DFT results

| compound | symmetry | system | theory | remark | ²⁷Al Fermi contact coupling A$_{iso}$ [MHz] | ²⁷Al dipolar hyperfine coupling b (A$_∥$ = a$_{iso}$ + 2b) [MHz] |
|---|---|---|---|---|---|---|
| wurtzite AlN | P63mc | Be on Al's site next to Mg on Al's site, charge 0, spin 1, about C1 symmetry, nucleus: Al with 4 N at 1.87 to 1.92 Å, 3.79 Å from the atom with the most spin | r2SCAN on HSE06 geometries | the isotropic part lacks core polarization | -13.3 | 0.89 |
| α-Al$_2$O$_3$ | - | interstitial Mo (Mo$_\text{i}$), charge +2, spin 1, about S6 symmetry, nucleus: Al with 6 O at 1.82 to 2.00 Å, 3.71 Å from the atom with the most spin, mean of 6 alike | HSE06 hybrid DFT | the isotropic part lacks core polarization | 3.44 | 0.57 |